Simulation summary

Task: estimate the DFT-r2SCAN result for CaMg9Zn2 in #141.
Answer: EFG Vzz (Ca) -0.68 ×10²¹ V/m², (Vxx − Vyy)/Vzz at the Ca site 0.00, magnitude of e²qQ/h at the Ca site 0.670 MHz, highest NQR transition frequency for Ca 0.144 MHz, EFG Vzz (Zn) -2.63 ×10²¹ V/m² and (Vxx − Vyy)/Vzz at the Zn site 0.93

Task: estimate the r2SCAN+rVV10 result for C14H14ClNO5 in #4.
Answer: number of electrons in occupied 2p states per C atom 2.7, centre of gravity of the occupied C 2p states with respect to the top of the valence band -5.22 eV, number of electrons in occupied 1s states per H atom 0.7, centre of gravity of the occupied H 1s states with respect to the top of the valence band -5.53 eV, number of electrons in occupied 2p states per O atom 4.4 and centre of gravity of the occupied O 2p states with respect to the top of the valence band -4.43 eV